Calculated properties

H4K4S3Te (P1)
functional: GGA-PBEsol
ΔHf: -0.60 eV atom⁻¹